[PET-OMAD-S (machine-learned potential)] MoTa2 (space group C2/m, no. 12), (100) facet, 8.0 Å thick film: E_surf = 3.06 J m-2
[PET-OMat-S (machine-learned potential)] Zn2PtBa2 (space group C2/m, no. 12), Au substituting for Pt, 1/6 substitution: substitutional energy = 0.33 eV
[HSE06] Ba3OS2 (space group P-3m1, no. 164): theoretical max. energy gap near EF = 3.048 eV, theoretical energy gap between occupied and unoccupied states = 3.048 eV
[r2SCAN] Pb4S2SeTe (space group Pmm2, no. 25): lattice parameter a = 4.344 Å, lattice constant b = 6.202 Å, c = 8.827 Å